DFT results

With LAK on r2SCAN geometries, we obtain for an In atom (bonded to 5 O and 1 H; to 6 O without the defect; 2.18 Å from the defect) at an O vacancy holding one H (charge +1; as H on metal; the missing O was bonded to 2 In and 2 Zn; nearest metals Zn at 1.8 Å, In at 2.2 Å, In at 2.2 Å, Zn at 2.9 Å and Zn at 3.5 Å) in amorphous indium gallium zinc oxide with an atomic ratio of In:Ga:Zn = 5:1:3 (remark: such values missed their lab check, which had only other elements; a learned potential made the glass; the sign means little, as η is near 1) a ¹¹⁵In quadrupole coupling C_Q (eQV_zz/h) of -197 MHz.

Calculations on a Zn atom (bonded to 3 O; 3.34 Å from the defect) at an O vacancy with one H 2.9 Å away (charge -1; as H on metal; the missing O was bonded to 1 Ga and 2 Zn; the metals nearest to the vacant site are Ga at 1.5 Å, Zn at 1.7 Å, Zn at 1.8 Å, Zn at 2.7 Å and Ga at 3.3 Å) in amorphous indium gallium zinc oxide with an atomic ratio of In:Ga:Zn = 1:3:6 with LAK on r2SCAN geometries (remark: such values missed their lab check; a learned potential made the glass; metals trap two of the electrons, and in HSE06 such forms are almost never as stable as charge +1) yield a zinc-67 quadrupolar coupling C_Q of 57.4 MHz.

Calculations on a Zn atom (bonded to 4 O at 1.89 to 2.21 Å) in amorphous Ga-Zn oxide (Ga:Zn = 1:1) (defect-free, quenched sample 4) with LAK on r2SCAN geometries (remark: such values missed their lab check; a learned potential made the glass) yield a zinc-67 quadrupolar coupling C_Q of -34.6 MHz.

Calculations on S migration by the interstitial mechanism in CuAu-I ordered InGaAs2 (space group P-4m2) (an ordered alloy, path: the lowest for long-range travel within one plane, charge 0) with hybrid DFT (HSE06) (remark: a rival form or path lies close; not checked against measurements) yield a lowest eigenvalue of the saddle-point elastic dipole tensor relative to the orientation-averaged ground state (positive for lattice expansion) of -4.5 eV, a ΔP_2 (ΔP_1 ≤ ΔP_2 ≤ ΔP_3), principal values of the saddle-point elastic dipole minus the orientation-averaged ground-state dipole, positive = expansive of -0.2 eV and a largest eigenvalue of ΔP_ij = P_ij(saddle) − ⟨P_ij(ground state)⟩ averaged over orientations (positive for lattice expansion) of 7.7 eV.

With DFT (LDA), we obtain for Hf-substituted perovskite BaZrO3 (4 Hf on Zr sites per 8 formula units) (one SQS supercell relaxed to zero stress, P2/m symmetry, a_pc ≤ b_pc ≤ c_pc, monodomain, fixed-strain response at T = 0 K) (remark: not checked against measurements; its symmetry isn't settled) an effective k value along a over ±1 MV/cm of 44.5, a change in a-axis polarization from 0 to 1 MV/cm of 3.85 μC cm⁻² and an energy-storage density W at E = 1 MV/cm (E ∥ a) of 1.93 J/cm³.

Calculations on SiH3N(CH3)2 adsorbate on Ni/Si-terminated NiSi(111) with a preadsorbed Me-amd density of 1.9 nm⁻² (1.54 nm² cell, Me-amd: N,N'-dimethylacetamidinate) with optB88-vdW//rev-vdW-DF2 (remark: the search may have missed a lower arrangement of the layer; a rough estimate, and no saddle) yield a penetration barrier through the adlayer, relative to the gas-phase molecule of 0.03 eV.

Calculations on Be/Hf co-substituted wurtzite AlN with cation-site fractions of 8.33% Be and 8.33% Hf (stress-free, one Al40Be4Hf4N48 SQS, homogeneous ferroelectric reversal along the path through the layered-hexagonal nonpolar reference) with r2SCAN+rVV10 yield a V‡ per cation site of 19.94 Å3, a c/a at the transition state of 1.284 and a calculated band gap (at the transition state) of 2.65 eV.

Calculations on CoCp(CO)2 adsorbed on bare MgO(100) (undissociated, 0.71 molecules/nm²) with r2SCAN+rVV10 yield an E_def(surface) of 0.04 eV, an adsorbate deformation energy of 0.01 eV, an interaction energy between the distorted adsorbate and distorted surface of -0.84 eV and a nonlocal dispersion contribution to the adsorption energy of -0.40 eV.

With RPBE//rev-vdW-DF2, we obtain for decomposition of Ti(C6H6)2* to Ti(C6H6)* + C6H6* on C54-structured TiSi2(111) with Si termination and a precoverage of 7.7 CH3/nm² (supercell area of 1.82 nm²) (remark: the surface itself rearranges) a transition-state energy referenced to the vapor-phase reactant of 2.51 eV.

With HSE06//r2SCAN+rVV10, we obtain for the reaction OH(surface) + HBr(g) → Br(surface) + H2O(g) on partially Br-exchanged GaN(10-10) (2.0 OH per nm² replaced by Br), originally with one OH on each top Ga and one H on each top N (0.99 nm² supercell) (remark: not checked against measurements) a coverage-averaged reaction energy, 0 → this coverage of -0.61 eV and a mean differential reaction energy over the coverage step from 1.0 per nm² to this coverage of -0.59 eV.

Calculations on a Zn atom (with a share of the trapped electrons; neighbours O at 2.03, 2.09 and 2.11 Å; nearest metal Zn at 2.42 Å; 4.84 Å from the defect) at an O vacancy holding one H (charge -1; as H on metal; the missing O was bonded to 3 In and 2 Zn; nearest metals In at 1.8 Å, Zn at 2.1 Å, In at 2.3 Å, In at 2.8 Å and Zn at 2.9 Å) in amorphous ternary oxide containing indium and zinc in a mole ratio of 1 to 2 with LAK ΔSCF on r2SCAN geometries (remark: not checked against measurements; a learned potential made the glass; it may ionize in a larger cell; metals trap two of the electrons, and in HSE06 such forms are almost never as stable as charge +1; without the cell's charged background, about 0.2 eV higher per unit of positive charge) yield a Zn 2p BE shift vs. mean Zn BE of the defect-free film of 0.05 eV.

With PBEsol ΔSCF on r2SCAN+rVV10 geometries, we obtain for a surface Al atom (bonded to F and 3 N; 1.7 Å below the adsorbate-free surface's top heavy atom; one of 3 alike) beside intact adsorbed acetylacetone (enol) on AlN (0001) face with adsorbed fluorine (F/top-layer Al atomic ratio = 0.75) (surface coverage 1.00 nm⁻²) (remark: its lab check passed, but had no case like this; the slab has an unscreened polarization field; the slab's own field lowers the top's lines by roughly 0.55 eV against the substrate's; its calibration, in a metal, may not carry over; a bond of the surface opens) an Al 2p3/2 core ionization energy (relative to the vacuum level of the surface with no adsorbate, calibrated using one experimental peak) of 79.48 eV.